DFT results

We ran r²SCAN on BeAl2SiN4 (Pc) and found that its D_calc is 3.27 g/cc, its energy relative to competing phases is 20 meV per atom and its cohesive energy E_c is 5.85 eV per atom. We ran r2SCAN+rVV10 on BaAg2SnS4 (I222) and found that its D_calc is 5.04 g/cc, its energy relative to competing phases is -31 meV per atom and its cohesive energy E_c is 3.97 eV per atom. When BaAg2SnS4 (I222) is measured, the density is 4.99 g/cm³ (orthorhombic, single crystal, X-ray density). When Al2TeSe2 (I4_1md) is calculated with rev-vdW-DF2, the D_calc is 3.99 g/cc and the energy relative to competing phases is -7 meV per atom. We ran r²SCAN on Fe9ZnGe2 (P4/mmm) and found that its D_calc is 8.18 g/cc, its energy relative to competing phases is 10 meV per atom, its cohesive energy E_c is 4.32 eV per atom and its DOS(E_F) is 0.47 per eV per atom. We ran GGA-PBEsol on fcc Ni and found that its D_calc is 9.39 g/cc, its energy relative to competing phases is 0 meV per atom and its DOS(E_F) is 1.67 per eV per atom. Experimentally, it has a density of 8.9 g/cm³ (cubic, 293 K). When Tm3Sb (P4_2/n) is calculated with GGA-PBEsol, the D_calc is 9.62 g/cc, the energy relative to competing phases is 32 meV per atom and the DOS(E_F) is 1.19 per eV per atom. When Sr2Ga2O5 (Pbca) is calculated with r²SCAN, the D_calc is 5.08 g/cc, the energy relative to competing phases is -1 meV per atom and the cohesive energy E_c is 5.20 eV per atom. We ran r²SCAN on Tb3MoB7 (Cmcm) and found that its D_calc is 8.10 g/cc, its energy relative to competing phases is 2 meV per atom and its DOS(E_F) is 0.18 per eV per atom. We ran r²SCAN on Th3OsPt2 (Pnma) and found that its D_calc is 13.93 g/cc, its cohesive energy E_c is 7.21 eV per atom and its DOS(E_F) is 0.42 per eV per atom. When Sn3GeO8 (Immm) is calculated with r²SCAN, the D_calc is 6.75 g/cc, the energy relative to competing phases is 34 meV per atom and the cohesive energy E_c is 4.81 eV per atom. When NaCaBi (P-62m) is calculated with r²SCAN, the D_calc is 4.97 g/cc, the energy relative to competing phases is -27 meV per atom and the cohesive energy E_c is 2.66 eV per atom. We ran r²SCAN on W3Si4 (I4/mmm) and found that its D_calc is 11.47 g/cc, its energy relative to competing phases is -3 meV per atom, its cohesive energy E_c is 6.35 eV per atom and its DOS(E_F) is 0.15 per eV per atom. When La4PdCu3 (Pmm2) is calculated with GGA-PBEsol, the D_calc is 7.37 g/cc, the energy relative to competing phases is 17 meV per atom and the DOS(E_F) is 0.96 per eV per atom. We ran r²SCAN on OsAs4 (C222_1) and found that its D_calc is 8.54 g/cc, its energy relative to competing phases is 46 meV per atom and its cohesive energy E_c is 4.04 eV per atom. When La3PTe2 (C2/m) is calculated with r²SCAN, the D_calc is 6.07 g/cc, the energy relative to competing phases is 1 meV per atom, the cohesive energy E_c is 5.18 eV per atom and the DOS(E_F) is 0.48 per eV per atom. When SrP (P-62m) is calculated with r2SCAN+rVV10, the D_calc is 3.50 g/cc, the energy relative to competing phases is -19 meV per atom and the cohesive energy E_c is 4.01 eV per atom. We ran r²SCAN on Li2Mg3Ti6O16 (P2_1) and found that its D_calc is 3.54 g/cc, its energy relative to competing phases is 19 meV per atom and its cohesive energy E_c is 6.19 eV per atom. We ran r²SCAN on Zr4PdGa (I422) and found that its D_calc is 7.40 g/cc, its energy relative to competing phases is 22 meV per atom, its cohesive energy E_c is 5.43 eV per atom and its DOS(E_F) is 1.01 per eV per atom. We ran r²SCAN on BaCd4Ge2 (Cmmm) and found that its D_calc is 7.23 g/cc, its energy relative to competing phases is 20 meV per atom, its cohesive energy E_c is 2.30 eV per atom and its DOS(E_F) is 0.26 per eV per atom. We ran r²SCAN on Cu2CdSnTeSe3 (Cm) and found that its D_calc is 5.79 g/cc, its energy relative to competing phases is 19 meV per atom, its cohesive energy E_c is 3.14 eV per atom and its DOS(E_F) is 0.00 per eV per atom. We ran r²SCAN on Sr2Ti3O8 (C2/m) and found that its D_calc is 4.29 g/cc, its energy relative to competing phases is 46 meV per atom and its cohesive energy E_c is 6.48 eV per atom. We ran r²SCAN on GaRuO4 (Cmmm) and found that its D_calc is 6.22 g/cc, its energy relative to competing phases is 21 meV per atom, its cohesive energy E_c is 4.84 eV per atom and its DOS(E_F) is 0.11 per eV per atom. We ran r²SCAN on Sr4RhO6 (R-3c) and found that its D_calc is 5.64 g/cc, its energy relative to competing phases is -19 meV per atom and its cohesive energy E_c is 5.20 eV per atom. We ran GGA-PBEsol on pilsenite (Bi4Te3) (R-3m) and found that its D_calc is 8.62 g/cc, its energy relative to competing phases is -11 meV per atom and its DOS(E_F) is 0.02 per eV per atom. As measured, it has a density of 8.45 g/cm³ (pilsenite). We ran r2SCAN+rVV10 on Mg2HgZnS4 (I-42m) and found that its D_calc is 4.12 g/cc, its energy relative to competing phases is 46 meV per atom and its cohesive energy E_c is 3.40 eV per atom. When Ca2Cu17 (R-3m) is calculated with r²SCAN, the D_calc is 7.50 g/cc, the energy relative to competing phases is 12 meV per atom, the cohesive energy E_c is 3.76 eV per atom and the DOS(E_F) is 0.31 per eV per atom. When Sr3Ir(CN)3 (P6_3/m) is calculated with r²SCAN, the D_calc is 4.78 g/cc, the energy relative to competing phases is -75 meV per atom and the cohesive energy E_c is 5.75 eV per atom. When Ni5Pt3 (P4/mmm) is calculated with r²SCAN, the D_calc is 14.60 g/cc, the energy relative to competing phases is 37 meV per atom, the cohesive energy E_c is 5.09 eV per atom and the DOS(E_F) is 1.09 per eV per atom. We ran r2SCAN+rVV10 on La6PrTe8 (Fm-3m) and found that its D_calc is 6.20 g/cc, its energy relative to competing phases is 1 meV per atom and its DOS(E_F) is 0.53 per eV per atom. We ran rev-vdW-DF2 on rock-salt PbSe (Fm-3m) and found that its D_calc is 8.11 g/cc and its energy relative to competing phases is -309 meV per atom. Measurements on PbSe (Fm-3m) find a density of 8.15 g/cm³ (cubic). We ran r²SCAN on NaGd4S5 (I4/m) and found that its D_calc is 6.14 g/cc, its energy relative to competing phases is 5 meV per atom, its cohesive energy E_c is 5.39 eV per atom and its DOS(E_F) is 0.33 per eV per atom. When Ce3Au2Bi2Sb (P63/mmc) is calculated with r2SCAN+rVV10, the D_calc is 9.68 g/cc, the energy relative to competing phases is 15 meV per atom, the cohesive energy E_c is 4.54 eV per atom and the DOS(E_F) is 0.04 per eV per atom.